PBEsol gives LaPt₂Si₂ (P4/nmm) a density of 10.86 g/cm3 and a DOS(EF) of 0.55 per eV per atom.

r²SCAN+U gives FeF₄ (iron tetrafluoride) (Cmcm) a density of 2.96 g/cm3 and a formation energy with respect to competing phases of 80 meV atom⁻¹.